Computed values

When the (001) surface of VW6MnZn8Al16 (space group Pm) (slab: large) is calculated with RPBE, the adsorption energy of H by RPBE is -0.35 eV.

When the (331) surface of Ni2Pt7Zn7Ga2 (space group Cmmm) (slab: large) is calculated with RPBE, the adsorption energy of H by RPBE is -0.25 eV, the adsorption energy of S by RPBE is -1.14 eV and the adsorption energy of H less that of S by RPBE is 0.90 eV.

When the (100) surface of BaSr2TiO5 (space group P4/ncc) is calculated with RPBE (remark: relaxed again to a volume 9% larger than its try's), the adsorption energy of H by RPBE is -0.39 eV.

When hcp Fe (0001) (space group P6_3/mmc) is calculated with RPBE, the adsorption energy of H by RPBE is -0.61 eV, the adsorption energy of N by RPBE is -0.99 eV and the adsorption energy of H less that of N by RPBE is 0.38 eV.

When B2 Rh2 Y1 (111) (space group Fddd) (slab: large) is calculated with RPBE, the adsorption energy of H by RPBE is -0.52 eV, the adsorption energy of N by RPBE is -1.48 eV and the adsorption energy of H less that of N by RPBE is 0.96 eV.

We ran RPBE on Ga3 Ni4 Sb1 (110) (space group Im-3m) (remark: relaxed again to a volume 9% larger than its try's) and found that its adsorption energy of H by RPBE is 0.03 eV.

We ran RPBE on B2 RuSi (110) (slab: large) and found that its adsorption energy of H by RPBE is -0.06 eV.

We ran RPBE on Au1 Ta2 W1 (001) (space group P4/mmm) and found that its adsorption energy of H by RPBE is -0.69 eV.

We ran RPBE on the (0001) surface of ε-NiIn (space group P6/mmm) and found that its adsorption energy of H by RPBE is -0.68 eV.

We ran RPBE on the (0001) surface of Sn5As6 (space group P-3m1) and found that its adsorption energy of H by RPBE is 0.68 eV.

We ran RPBE on Al1 Ni1 O2 (10-1) (space group C2/m) and found that its adsorption energy of H by RPBE is -0.07 eV, its adsorption energy of OH by RPBE is 0.09 eV and its adsorption energy of H less that of OH by RPBE is -0.16 eV.

We ran RPBE on Ni2 O12 Re3 Ru1 (010) (space group Cmmm) and found that its adsorption energy of H by RPBE is -0.62 eV, its adsorption energy of OH by RPBE is -0.04 eV and its adsorption energy of H less that of OH by RPBE is -0.57 eV.

We ran RPBE on Cu2 Ga6 Ti3 Zn1 (116) (space group I4/mmm) and found that its adsorption energy of H by RPBE is -0.26 eV.

We ran RPBE on Mg32 O1 Te31 (110) (space group P-43m) and found that its adsorption energy of H by RPBE is 1.29 eV.

We ran RPBE on the (111) surface of LaPd6Sn (space group Fm-3m) and found that its adsorption energy of H by RPBE is -0.50 eV, its adsorption energy of OH by RPBE is -0.56 eV and its adsorption energy of H less that of OH by RPBE is 0.06 eV.

We ran RPBE on Al2 Ba1 Pd3 (0001) (space group P6/mmm) and found that its adsorption energy of H by RPBE is -0.20 eV.